DFT results

* amorphous InGaZnO4 generated with a cooling rate of 270 K/ps, Ga atom (bonded to 5 O; 3.53 Å from the defect) at an O vacancy holding two H (charge 0; as two H on metals; the missing O was bonded to 3 Zn; nearest metals Zn at 1.6 Å, Zn at 2.1 Å, Zn at 2.3 Å, Zn at 3.1 Å and In at 3.7 Å): DFT (r2SCAN) (remark: not checked against measurements; a learned potential made the glass; with the core hole its sign may differ) Ga 1s binding energy shift in the initial-state approximation, relative to the Ga mean in the pristine film -0.44 eV, ΔEB(Ga 1s, initial state) with respect to the same site in the defect-free cell -0.02 eV
* amorphous Ga2O3, Ga atom (bonded to 6 O; to 5 O without the defect; 3.71 Å from the defect) at an O vacancy holding one H (charge +1; as H on metal; the missing O was bonded to 3 Ga; nearest metals Ga at 1.9 Å, Ga at 2.2 Å, Ga at 2.3 Å, Ga at 3.3 Å and Ga at 3.7 Å): DFT (r2SCAN) (remark: not checked against measurements; a learned potential made the glass; without the cell's charged background, about 0.2 eV higher per unit of positive charge; with the core hole its sign may differ) Ga 1s binding energy shift in the initial-state approximation, relative to the Ga mean in the pristine film -0.22 eV, ΔEB(Ga 1s, initial state) with respect to the same site in the defect-free cell -0.10 eV